Compound & Space group & Functional & E$_{C}$ − E$_{F}$ at the n-type doping limit [eV] & p-type pinning energy relative to the VBM [eV] \\
\hline
monoclinic ordered Bi$_{2}$Te$_{2.5}$S$_{0.5}$ & Cm & the study of doping limits (r²SCAN+rVV10, against HSE06's band edges) & 0.04 & -0.06 \\